DFT results

crystal  symmetry  functional  remark  result
Pd4In3Sn2Sb  P3m1, #156  SevenNet-l3i5 (machine-learned potential)  -  polycrystalline shear modulus in the Voigt-Reuss-Hill approximation 13.53 GPa; Hill Young's modulus E_H 38.43 GPa; stiffness matrix element C11 91.96 GPa; stiffness matrix element C12 73.33 GPa; stiffness matrix element C13 71.75 GPa; stiffness matrix element C33 109.1 GPa
Cr2AlC MAX phase  P63/mmc  WC  doubtful: it includes the strain energy of another functional's geometry  ΔH_f -0.22 eV per atom